[HSE06@PBE] CdZnTe2 [P3m1]: calculated lowest direct band-gap energy E_dir = 1.579 eV
[GGA-PBEsol] C7Si5 [C2, no. 5]: bulk modulus K = 222 GPa